Formula, Case, Method, Remark, Result
NH3(ads) on CoSi2(110) with Co/Si termination, -, detailed balance with unit sticking on rev-vdW-DF2, this method missed its lab check on binding energies, log10 of the desorption rate constant in s⁻¹ at 200 °C 5.5; log10 of the desorption rate constant in s⁻¹ at 300 °C 7.2; log10 of the desorption rate constant in s⁻¹ at 400 °C 8.3
gaseous ZnMePh, name: methyl(phenyl)zinc, binary-encounter-Bethe (BEB) theory on Hartree-Fock orbitals with an ωB97M-V threshold, not checked against measurements, electron-impact ionisation rate coefficient for Maxwellian electrons at kT = 2 eV 7.1e-16 m³/s; electron-impact ionisation rate coefficient for Maxwellian electrons at kT = 3 eV 4.9e-15 m³/s; electron-impact ionisation rate coefficient for Maxwellian electrons at kT = 5 eV 2.8e-14 m³/s; electron-impact ionisation rate coefficient for Maxwellian electrons at kT = 10 eV 1.3e-13 m³/s
isolated Mn atom on a suspended pristine 1H-MoSe2 monolayer, at the transition state for passing through, r2SCAN+rVV10, -, sheet deformation energy 2.63 eV
AlN (0001) face with adsorbed fluorine (F/top-layer Al atomic ratio = 0.75), "surface Al atom (bonded to 3 N and F; 1.8 Å below the adsorbate-free surface's top heavy atom) beside reacted AlMe2Cl (split into C2H6Al (on Al and F) and Cl (on Al)), coverage 1.00 per nm²", r2SCAN ΔSCF on r2SCAN+rVV10 geometries, "its lab check passed, but had no case like this; the slab has an unscreened polarization field; other products may be lower", Al 2p3/2 final-state shift vs. the substrate line 0.28 eV